PBEsol gives Al$_3$Ga$_3$NP$_3$As$_2$ [Pm] a heat of formation of -0.39 eV/atom.
r²SCAN+D3(BJ) predicts that Ga₄TeSeS₂ [Cm] has a heat of formation of -0.64 eV/atom.
PET-MAD-S 1.6 (machine-learned potential) gives Au$_2$Sn$_3$ [R$\bar{3}$c] a heat of formation of -0.06 eV/atom.
MACE-MPA-0 (machine-learned potential) gives MgAuCu₂ [I4/mmm] a heat of formation of -0.23 eV/atom.
PBEsol gives Ag$_4$TeSe$_5$ [I4/m] a heat of formation of -0.05 eV/atom.
rev-vdW-DF2 gives Hf$_2$Zr$_2$TiSe$_{10}$ [Cm] (remark: doubtful: it includes the strain energy of another functional's geometry) a heat of formation of -1.33 eV/atom.
r2SCAN gives Cs$_6$Sn$_2$Bi$_3$Sb$_3$ [P1] a heat of formation of -0.48 eV/atom.
LDA gives Sn$_{14}$SiC [I$\bar{4}$2m] (remark: doubtful: it includes the strain energy of another functional's geometry) a heat of formation of 0.24 eV/atom.
r²SCAN-L predicts that Be$_2$HgZnSe$_4$ [Cm] (remark: doubtful: it includes the strain energy of another functional's geometry) has a heat of formation of -0.59 eV/atom.
HSE06 gives Ag$_2$SiSe$_3$ [Cmc2$_1$] a heat of formation of -0.36 eV/atom.
PBEsol gives Ba$_2$MgS$_2$I$_2$ [I4/mmm] a heat of formation of -1.94 eV/atom.
MACE-MPA-0 (machine-learned potential) predicts that Ba$_2$Bi$_2$S$_5$ [C2/m] has a heat of formation of -1.11 eV/atom.
MACE-MPA-0 (machine-learned potential) predicts that Cd$_2$Hg$_2$ZnSe$_4$S [Cm] has a heat of formation of -0.47 eV/atom.
PET-OMat-S (machine-learned potential) gives Mn4AlGa3Ge4 [I4mm] a heat of formation of -0.16 eV/atom.
r²SCAN+rVV10 gives MgSc$_2$Sn$_2$ [P4/mbm] a heat of formation of -0.59 eV/atom.
vdW-DF-cx predicts that YGa$_3$ [Pm$\bar{3}$m] (remark: doubtful: it includes the strain energy of another functional's geometry) has a heat of formation of -0.58 eV/atom.